SevenNet-l3i5 (machine-learned potential) predicts that the neutral point defect v_Mg in Ga₂Ir₄ScMg in P4/mmm (32 atoms per supercell, pure elements as reference) has an energy of formation of 2.3 eV. r²SCAN+D3(BJ)-ATM gives IrScLiSb(110) in F-43m (thickness t = 11.3 Å) a calculated band gap of 0.0 eV. PBEsol+SOC predicts that Ce₂O₂S in P-3m1 has a density of electronic states g(E) within roughly 0.2 eV on either side of the Fermi level of 2.099 states/eV per atom, a largest local spin magnetic moment μ_spin of 0.803 μB and a maximum absolute local orbital moment of 0.662 μB. DFT (r2SCAN) predicts that Sr substituting for Ba in BaOsF6 in R-3m (1 in 4) has an a-axis lattice constant of 7.480 angstrom, a c of 7.148 angstrom, a ⟨dNN⟩ (dopant site, 12-fold coordination) of 2.743 angstrom and a change in average atomic volume of -2.315 %. rSCAN predicts that the point defect Lu_Sr in Bi₂PdSrO₆ in R3 (on 1 of 4 sublattice sites) has a total magnetic moment per cell of 0.928 μB and a largest local spin magnetic moment μ_spin of 0.196 μB. hybrid DFT (HSE06) predicts that Ti₂In₂O₇ in C2/m has a volume per atom of 14 A^3/atom. PET-OMat-S (machine-learned potential) gives the point defect Ga_Al (site 5 of 5) in Al₅Cu₃NiCo in P4mm (on 1 of 20 sublattice sites) a substitution energy E_sub of 0.6 eV. r²SCAN+rVV10 gives a neutral H interstitial in VNi14Ga in P4/mmm (32-atom cell) (remark: doubtful) a density of electronic states g(E) within roughly 0.4 eV on either side of the Fermi level of 0.946 states/eV per atom, an electron spin polarization in an energy window around EF of -61.90 %, a total magnetic moment per cell of 12.06 μB and a largest local spin magnetic moment μ_spin of 0.931 μB. rVV10 predicts that the neutral point defect v_Cl (site 2 of 2) in InCaCl₃ in Cmcm (calculated in a cell of 30 atoms) has a total magnetic moment per cell of 1 μB and a largest local spin magnetic moment μ_spin of 0.121 μB. HSE06+D3(BJ) predicts that the point defect S_Se (site 2 of 2) in NbSe₂ in P6₃/mmc (on 1 of 32 sublattice sites) (remark: doubtful: the cells may differ in a second way, such as a distortion that only some of them made, so their differences needn't come from the stated change) has a substitution energy E_sub of -0.8 eV. hybrid DFT (HSE06) predicts that the (001) surface of Pd4P in I41/a (5.6 Å film) (remark: doubtful: it includes the strain energy of another functional's geometry) has a surface energy σ of 1.4 J/m2. optPBE-vdW predicts that ZnIr₆Ti₅(001) in Immm (thickness t = 6.2 Å) has a density of electronic states g(E) within roughly 0.2 eV on either side of the Fermi level of 0.948 states/eV per atom.